Calculated properties

Compound	Symmetry	System	Theory	Maximum first-shell H–neighbour separation r_max [Å]	Volume change [%]
C6H4ClNO2	P1, triclinic	4 GPa	r²SCAN+D3(BJ)	1.083	-15.39
C4H10	P21/c	at 1 GPa	HSE06+D3	1.095	-9.008